First-principles data

MnFe4PdPt2 in Pmmm
functional: MACE-MPA-0 (machine-learned potential)
formation energy: -0.10 eV per atom

FeIr3 in Pm-3m, No. 221, ε_biax = +2.25% in the (111) plane
functional: BEEF-vdW
net magnetic moment: 0.00 μB per atom

Fe5Ni2PdPt2 in P4/mmm, No. 123
functional: DFT-PBEsol
lattice constant a: 2.622 Å
lattice constant c: 18.00 Å
density: 11.99 g/cm³
mean distance to the nearest neighbour: 2.539 Å
shortest distance from Fe to its first shell of neighbours: 2.479 Å
longest distance from Fe to its first shell of neighbours: 2.655 Å

Ni3Zn in I4/mmm, No. 139
functional: r2SCAN+SOC
calculated band gap: 0.00 eV